Ti4AuGaC2 (P-6m2) by HISS -> theoretical band gap 0.00 eV